Computed values

CdZn3SeSTe2 [Cm]
functional: PBE
cell parameter a: 8.529 Å
b: 8.470 Å
cell length c: 5.983 Å

Al2GaP2As [P3m1], (11-20) slab, 7.8 Å thick
functional: SCAN
remark: doubtful: it includes the strain energy of another functional's geometry
surface energy: 0.93 J/m^2

1T-PtSSe, 2D sheet, 3 layers thick
functional: PBE+D3(BJ)
remark: doubtful
DOS near E_F (about ±0.2 eV): 0.153 states/eV per atom

D022-TiGa3, (1 0 0) slab, 5.7 Å thick
functional: PBE
WF: 4.30 eV

LuYIr6B2C2 [P-6m2]
functional: revPBE
theoretical bandgap: 0.00 eV

cubic Mn3Ga [Fm-3m], (1 1 0) slab, 4.0 Å thick
functional: PBEsol
remark: not the ground state; doubtful
magnetic moment: 0.59 μB/atom

MoN [I4/mmm], (1 0 1) slab, 8.3 Å thick
functional: LDA
DOS near E_F (about ±0.2 eV): 0.691 states/eV per atom

BiSbSe2Te [R3m]
functional: rVV10
formation energy from the elements: -0.24 eV/atom

TiWSi4 [F222], (1 1 0) slab, 4.0 Å thick
functional: PET-OMat-S (machine-learned potential)
remark: doubtful
surface energy: 1.84 J/m^2

InGa3Se4 [P3m1]
functional: PBE+D3(BJ)
theoretical widest DOS gap near the Fermi level E_F: 0.601 eV
theoretical highest occupied to lowest unoccupied eigenvalue gap: 0.601 eV

Ca2Ni5Zn5 [P-3m1]
functional: r2SCAN
mean atomic volume: 14.9 A^3/atom

Al3InGa4As8 [P3m1]
functional: PBE
m_e*: 0.04 m0